Calculated properties

At the DFT (LDA) level, ordered InTa0.25Nb0.75O4 [C2] (remark: doubtful: it includes the strain energy of another functional's geometry) shows an energy of mixing from InTaO4 and InNbO4 in the C2 structure of -0.133 meV/atom. At the DFT-r2SCAN level, ordered InTa0.5Nb0.5O4 [C2] shows an energy of mixing from InTaO4 and InNbO4 in the C2 structure of 0.570 meV/atom. At the DFT-HSE06 level, ordered InTa0.75Nb0.25O4 [C2] (remark: doubtful: it includes the strain energy of another functional's geometry) shows an energy of mixing from InTaO4 and InNbO4 in the C2 structure of 0.031 meV/atom.